Calculated properties

DFT-PBEsol gives Li₃Ni₃TeO₈ (space group R3̄m) (biaxial ε∥ = -1.6%, (0001) plane) an electronic DOS in a window of about ±0.4 eV centered on the Fermi energy of 0.237 states/eV per atom, an electron spin polarization in an energy window around EF of 78.45 %, a largest on-site spin moment of 1.264 μ_B, an E(ε) − E(0) of 5.498 meV atom⁻¹ and a ⟨σ∥⟩ (tension positive) of -5.277 GPa. DFT-PBEsol gives Rh5B4 (space group P63/mmc) (at 20 GPa) an electronic DOS in a window of about ±0.4 eV centered on the Fermi energy of 0.300 states/eV per atom. DFT-PBEsol predicts that PbGe3 (space group P3m1) has an electronic DOS in a window of about ±0.4 eV centered on the Fermi energy of 0.208 states/eV per atom. PBE+D3 gives Sn₆C₅ (space group C2/m) (+2.25% [010]/[001] shear strain) an electronic DOS in a window of about ±0.4 eV centered on the Fermi energy of 0.307 states/eV per atom, an E(ε) − E(0) of 1.472 meV atom⁻¹ and a shear stress τ of 1.319 GPa. DFT-r2SCAN predicts that InCuS (space group Pma2) has an electronic DOS in a window of about ±0.4 eV centered on the Fermi energy of 0.178 states/eV per atom. AM05 gives Mo2CoNiSi8 (space group P2/m) an electronic DOS in a window of about ±0.4 eV centered on the Fermi energy of 0.342 states/eV per atom. rVV10 predicts that Cu₂NiSe₃ (space group P6̄m2) has an electronic DOS in a window of about ±0.4 eV centered on the Fermi energy of 0.667 states/eV per atom, an electron spin polarization in an energy window around EF of -13.92 % and a largest on-site spin moment of 0.384 μ_B. DFT-PBEsol predicts that Zr₆Co₇Al₁₆ (space group Fm3̄m) has an electronic DOS in a window of about ±0.4 eV centered on the Fermi energy of 0.720 states/eV per atom.